When MgSb2SiTe6 [Pnma] is calculated with r2SCAN+rVV10, the formation energy is -0.21 eV/atom.
When In$_2$Mg$_2$N$_4$Sr [P4/m, tetragonal] is calculated with r2SCAN, the magnetic moment is 0.00 μB/atom.
When BaHfNi$_2$O$_6$ [Cm, monoclinic] is calculated with r2SCAN+U, the volume is 12.3 Å³/atom.
We ran diffusion Monte Carlo on cohesion (with LDA's fixed nodes, against r2SCAN) on F$_2$O$_3$Si$_2$ [P6mm, hexagonal] and found that its correction by diffusion Monte Carlo to the cohesive energy is 0.06 eV per atom.
When HfZrTiMo3 [P-6m2] is calculated with r2SCAN, the volume is 18.1 Å³/atom.
When Sn(OH)Br [C2/m] is calculated with r2SCAN+rVV10, the calculated band gap is 2.36 eV.
We ran r2SCAN on Br$_4$HgNa$_2$Zn [I-42m, tetragonal] and found that its formation energy is -1.20 eV/atom.
We ran r2SCAN on C$_2$Ni$_2$Sr [Pm, monoclinic] and found that its volume is 15.6 Å³/atom.
We ran r2SCAN+U on FeGeO$_5$V [C2/c, monoclinic] and found that its density is 4.51 g/cm³ and its energy above competing phases is 48 meV/atom.
When Ba$_2$Fe$_2$NiO$_8$Pb$_2$ [I4/mmm, tetragonal] is calculated with r2SCAN+U+rVV10, the density is 7.13 g/cm³, the energy above competing phases is 86 meV/atom and the states at Fermi level is 0.15 per eV per atom.
When the (11-20) surface of BeCo$_2$Ti [R-3m, rhombohedral] is calculated with r2SCAN, the surface energy is 2.48 J/m2.
We ran r2SCAN on AgSbO$_3$ (silver antimonate) [C2/m, monoclinic] and found that its shear modulus is 24 GPa and its Young's modulus is 67 GPa.